DFT results

According to r2SCAN, a substitutional Ge impurity at the Zr site in m-ZrO2 (charge 0, atom: Zr with 7 O at 2.04 to 2.29 Å, 3.8 Å from the defect) has a ground-state Bader charge of Zr of 2.67 e and a defect-induced change in the Bader charge on zirconium of 0.00 e.